DFT results

We ran vdW-DF3-opt1 on PbCdNa2S2Se2 (Fmm2) (remark: doubtful: it includes the strain energy of another functional's geometry) and found that its formation energy is -0.64 eV/atom.

We ran PET-MAD-S 1.6 (machine-learned potential) on Al2At3 (I4_1/amd) (on the lattice of Tl2At3) (remark: without LO-TO splitting) and found that its highest zone-center phonon is 134 cm-1.

When AuK3Se2 (R-3c) is calculated with WC, the calculated smallest direct gap is 2.199 eV.

When Nb8TiHf (Cmmm) (+3% biaxial strain in the (010) plane) is calculated with DFT-PBEsol, the lattice constant a is 4.784 Å, the lattice constant b is 22.34 Å, the lattice constant c is 3.365 Å, the density is 8.954 g/cm³, the mean distance to the nearest neighbour is 2.757 Å and the shortest distance from Nb to its first shell of neighbours is 2.708 Å.

When InCu2Rh (P4/mmm) (+1.2% uniaxial strain along [001]) is calculated with SevenNet-l3i5 (machine-learned potential) (remark: without LO-TO splitting), the highest zone-center phonon is 197 cm-1.

When InV4C2Sb (P-6m2) is calculated with DFT-PBEsol, the volume is 13.1 Å³/atom.

When SnSi3O8 (P2/m) is calculated with DFT (r2SCAN), the shear modulus (Hill average) is 174.6 GPa, the Young's modulus (Hill average) is 434.5 GPa, the Poisson's ratio (Hill average) is 0.244, the longitudinal speed of sound in a polycrystal is 9.957 km/s and the transverse speed of sound in a polycrystal is 5.795 km/s.

We ran LAK on SnPt4Ti4Si3 (P-43m) and found that its hole mass (harmonic mean over directions) is 0.672 m_e.

When W5Al (P4/mmm) (on the lattice of Cr5Al) is calculated with EV93, the calculated band gap is 0.00 eV.

When VTa3 (P2/m) is calculated with revTPSS, the density of states within about 0.2 eV of the Fermi level is 1.498 states/eV per atom and the mean Fermi velocity is 3.611 10⁵ m/s.

When BeCu2SnTe4 (I-4) (-2.4% uniaxial strain along [100]) is calculated with hybrid DFT (HSE06), the volume is 27.0 Å³/atom.

We ran evGW0@r2SCAN on Zn2GeSiN4 (I-42m) (-3% uniaxial strain along [001], other dimensions held) and found that its calculated smallest direct gap is 3.815 eV.

We ran hybrid DFT (HSE06) on Nb2Ta3HfC6 (P3m1) and found that its calculated band gap is 0.00 eV.

We ran HSE12 on AuRhWV (Pmmm) and found that its calculated band gap is 0.00 eV.

When Al4GaN5 (I4/m) (+1% uniaxial strain along [001]) is calculated with DFT-PBEsol, the volume is 8.5 Å³/atom.

When KTlRb2H4 (Cmmm) is calculated with WC, the electron effective mass is 0.52 m_e.

We ran r2SCAN+D3(BJ)-ATM on layered lithium niobite (-2% uniaxial strain along [11-20]) and found that its static dielectric constant is 14.1.

We ran DFT (LDA) on Sc2Zr4C3 (C2/m) and found that its density of states within about 0.4 eV of the Fermi level is 0.716 states/eV per atom.

We ran DFT-PBEsol on full-Heusler GaRu2Nb (on the lattice of NbRu2Al) (remark: doubtful) and found that its electron-phonon coupling constant λ is 0.076 and its electrons' mean free path at 300 K is 30.19 nm.

We ran PBEsol+DMFT on MoRbSeO6 (P312) and found that its calculated band gap is 0.00 eV.

When VCu2AgSe4 (P-42m) is calculated with DFT (r2SCAN) (remark: doubtful), the electron effective mass is 2.03 m_e.

We ran hybrid DFT (HSE06) on stannite copper zinc germanium sulfide (I-42m) (-1% biaxial strain in the (001) plane) and found that its strain normal to the (001) plane is 1.174 %.

We ran DFT-PBEsol on Na2LaBiSe3S (Pm) and found that its longitudinal speed of sound in a polycrystal is 3.573 km/s, its transverse speed of sound in a polycrystal is 2.043 km/s and its elastic Debye temperature is 227.2 K.

We ran optB86b-vdW on BaLuAgSe3 (Cmcm) and found that its calculated smallest direct gap is 1.580 eV.